We ran r2SCAN on In2ZrY (P4/mmm) and found that its density of states at the Fermi energy is 0.65 per eV per atom.
When PaK6O6 (R-3) is calculated with r2SCAN, the closest Pa–O contact distance is 2.18 Å and the closest K–O contact distance is 2.64 Å.
When Al2Ba (C2/m) is calculated with r2SCAN, the plasma frequency is 3.17 eV, the rms electron group velocity at E_F is 4.90 ×10⁵ m/s, the electrical resistivity times electron MFP is 25.3 ×10⁻¹⁶ Ω m², the ħω_p,min is 2.36 eV, the largest principal plasma frequency is 3.93 eV and the product of bulk resistivity and mean free path (ρ_0λ) along the optimal axis is 17.8 ×10⁻¹⁶ Ω m².
We ran r2SCAN on SrGeOSe2 (P212121) and found that its average Bader volume of Sr is 20.2 Å3, its average Bader volume of Ge is 12.4 Å3, its average Bader volume of O is 14.6 Å3 and its average Bader volume of Se is 38.7 Å3.
When Fe4YCa2SbO12 (P-1) is calculated with r2SCAN+U, the net spin moment with SOC is 10.00 μB per formula unit.
We ran r2SCAN+rVV10 on C6H16N2O7P2Zn (P-1) and found that its heat of formation is -0.77 eV atom⁻¹.
When NbFe4Cu (F-43m) is calculated with r2SCAN, the reflectivity for light of wavelength 450 nm is 51 %, the reflectivity for light of wavelength 550 nm is 61 %, the reflectivity for light of wavelength 633 nm is 60 % and the reflectivity for light of wavelength 650 nm is 59 %.
When Mn2TmGe2 (I4/mmm) is calculated with r2SCAN, the modulus of rigidity (G) is 47.9 GPa, the Young's modulus of elasticity is 121 GPa, the Poisson's ratio σ is 0.27, the density is 7.99 g/cc, the bulk modulus is 87.1 GPa and the universal elastic anisotropy index is 0.02.